Calculated properties

Compound, Symmetry, Case, Theory, Wavenumber of the lowest-lying optical phonon at the Brillouin zone centre (negative if imaginary) [cm^-1]
B2PN, Amm2, -, LDA, 127.7
HfIrCuIn, F-43m, -, PBEsol, 96.86
C10H18Br2N4S2Sn, P-1, external pressure of 1.5 GPa, PET-OMAD-S+D3(BJ) (machine-learned potential), 55.03
MgCoIr2B, P4/mmm, -, PET-OMat-S (machine-learned potential), 83.58
HfZr2C2, Immm, -, PBEsol, 140.4
Mo3Pd, Pm-3n, -, HSE06, 100.1
C6H5N3OS, P21, external pressure of 6 GPa, rVV10, 26.78
CaLaNi4As4, P4/mmm, -, SevenNet-0 (machine-learned potential), -38.86